Calculations on an O atom (bonded to 2 In and 1 Zn; 2.70 Å from the defect) at interstitial H (charge -1; as H on metal; nearest metals In at 2.0 Å, In at 2.0 Å, Zn at 2.4 Å, Zn at 2.9 Å and In at 3.1 Å) in low-density amorphous structure of InGaZnO4 at 5.53 grams per cubic centimetre with r2SCAN (remark: not checked against measurements; a learned potential made the glass; usually not the lowest form at this charge; without the cell's charged background, about 0.2 eV higher per unit of positive charge; with the core hole its sign may differ) yield an initial-state chemical shift of the O 1s binding energy from its mean in the defect-free film of -0.56 eV and an initial-state contribution to the O 1s binding energy shift, referenced to the same atom with no defect present of -0.15 eV.